MnTi3V2(PO4)6 (R3)
functional: r2SCAN+U
K/μ: 2.11
longitudinal sound velocity v_L: 8.02 km s⁻¹
transverse sound velocity: 4.32 km s⁻¹
average elastic wave velocity v_m: 4.82 km s⁻¹
θ_Debye: 622 K
κ_L,min: 1.7 W m⁻¹ K⁻¹

SiSeS (Cmmm)
functional: r2SCAN+rVV10
K/μ: 1.87
longitudinal sound velocity v_L: 3.25 km s⁻¹
transverse sound velocity: 1.81 km s⁻¹
average elastic wave velocity v_m: 2.02 km s⁻¹
θ_Debye: 206 K
κ_L,min: 0.45 W m⁻¹ K⁻¹

CuCoCl₃ (C2/m)
functional: r2SCAN+U+rVV10 shifted to the HSE06 gap
photon energy at which the direct absorption coefficient reaches 1 μm⁻¹: 2.77 eV
theoretical energy difference ΔE (absorption onset minus band gap): 0.10 eV
photon energy at which the direct absorption coefficient reaches 10 μm⁻¹: 3.17 eV
α_dir(589 nm): 0.00 per μm
ideal solar cell efficiency η (thickness L = 0.5 μm, direct absorption): 6.9 %

Mg₄AgIn₃ (P4/mmm)
functional: r2SCAN
mean atoms-in-molecules (AIM) basin volume for Mg: 7.6 Å^3
mean atoms-in-molecules (AIM) basin volume for Ag: 32.3 Å^3
mean atoms-in-molecules (AIM) basin volume for In: 36.6 Å^3

SrCoZnGa₂ (P4/mmm)
functional: r2SCAN
closest Co–Ga contact distance: 2.29 angstrom
closest Co–Zn contact distance: 2.35 angstrom
closest Sr–Zn contact distance: 3.24 angstrom

YbSi₂ (ytterbium disilicide) (I4₁/amd)
functional: r2SCAN
lightness (L*): 80
CIELAB a* (+ red, − green): -1
yellowness (b*): 10
metric chroma C*_ab: 10

CaFeAl₁₁ (C2/m)
functional: r2SCAN
maximum sphere-projected spin moment: 1.84 Bohr magnetons

K₄NpPu₃S₈ (R-3m)
functional: r2SCAN+rVV10
local magnetic moment on Np: 3.64 Bohr magnetons
local magnetic moment on Pu: 4.77 Bohr magnetons